Calculated properties

1. bond-breaking step that turns adsorbed H2O into adsorbed OH plus hydrogen adatom on Al/Ru-terminated RuAl(110): harmonic transition-state theory on RPBE//rev-vdW-DF2 200 °C forward rate constant, log10(k/s⁻¹) 6.6, 300 °C forward rate constant, log10(k/s⁻¹) 7.5, 400 °C forward rate constant, log10(k/s⁻¹) 8.2, log10 of the site-normalized backward rate constant in s⁻¹ at unit coverages, 300 °C 2.1, log10 of the fraction of gas-phase collisions with the surface that lead to reaction at 300 °C -6.2
2. reaction Ti(CH3CH(CH3)O)3(CH3C(CH3)O)* → Ti(CH3CH(CH3)O)3* + CH3C(CH3)O* on Si/Ti-terminated C54-TiSi2(131) (axes a < b < c): harmonic transition-state theory on r2SCAN+rVV10//rev-vdW-DF2 (remark: the same calculation in rev-vdW-DF2 missed its lab check on barriers) 200 °C forward rate constant, log10(k/s⁻¹) 4.6, 300 °C forward rate constant, log10(k/s⁻¹) 6.1, 400 °C forward rate constant, log10(k/s⁻¹) 7.2, log10 of the site-normalized backward rate constant in s⁻¹ at unit coverages, 300 °C -5.9
3. the reaction Ru(CH2CHCHCH2)(PhEt)* → Ru(CH2CHCCH2)(PhEt)* + H* on Ru(10-15) precovered with 1.2 PhEt per nm², 1.69 nm² cell, PhEt: ethylbenzene: harmonic transition-state theory on rev-vdW-DF2 (remark: this method missed its lab check on clean surfaces' barriers; an adsorbate's ring lies on the surface, and has nearly left its metal; may be too fast, as any rise to the separated fragments isn't counted) 200 °C forward rate constant, log10(k/s⁻¹) 7.4, 300 °C forward rate constant, log10(k/s⁻¹) 8.4, 400 °C forward rate constant, log10(k/s⁻¹) 9.2
4. the reaction cyclo[C(CH2CH2)CHCHCHCH]* + O* → cyclo[C(CH2CH)CHCHCHCH]* + OH* on Ir(100): harmonic transition-state theory on rev-vdW-DF2 (remark: this method missed its lab check on barriers; a lower minimum lies just before the saddle) lg(k_f/s⁻¹) at 200 °C, site-normalised, unit coverages 7.4, lg(k_f/s⁻¹) at 300 °C, site-normalised, unit coverages 8.3, lg(k_f/s⁻¹) at 400 °C, site-normalised, unit coverages 8.9